Computed values

According to PBEsol + Landauer transport, the N-decorated Σ13(510)/[001] STGB in bcc-W (interstitial site, solute coverage 1.3 atoms/nm²) (remark: the same calculation in r2SCAN missed its lab check on pure metals' clean boundaries; may not be converged) has an increase in resistance-area product over the clean boundary of 0.14 fΩ m², a specific resistance (resistance × area) of 0.895 fΩ m², a R̄ of 46.2 % and an area-normalized Landauer conductance of 0.5169 ×10¹⁵ S/m².

At the PBEsol + Landauer transport level, S at the (10-13)[1-210] symmetric tilt grain boundary in hcp Ru (substituting for Ru, 4.5 solute atoms per nm²) (remark: the same calculation in r2SCAN missed its lab check on pure metals' clean boundaries; may not be converged) shows an increase in resistance-area product over the clean boundary of 0.277 fΩ m², a specific resistance (resistance × area) of 0.598 fΩ m², a R̄ of 51.1 % and an area-normalized Landauer conductance of 0.8548 ×10¹⁵ S/m².

At the r2SCAN + Landauer transport level, the C impurity in the coherent twin boundary (Σ3 [11̄0](111) symmetric tilt) of FCC Rh (interstitial site, solute coverage 3.2 atoms/nm²) (remark: this method missed its lab check on pure metals' clean boundaries; the solute hardly binds there; the solute's site lies off the boundary plane; may not be converged) shows an increase in resistance-area product over the clean boundary of 0.0853 fΩ m², a specific resistance (resistance × area) of 0.159 fΩ m², a R̄ of 26.0 % and an area-normalized Landauer conductance of 1.637 ×10¹⁵ S/m².

At the PBEsol + Landauer transport level, the F impurity in a Σ5(001) twist boundary of FCC Cu (substitutional at Cu site, 3.13 solute atoms/nm²) (remark: the same calculation in r2SCAN missed its lab check on pure metals' clean boundaries; the solute changed the boundary's structure; may not be converged) shows an increase in resistance-area product over the clean boundary of 0.282 fΩ m², a specific resistance (resistance × area) of 0.442 fΩ m², a R̄ of 32.9 % and an area-normalized Landauer conductance of 0.7441 ×10¹⁵ S/m².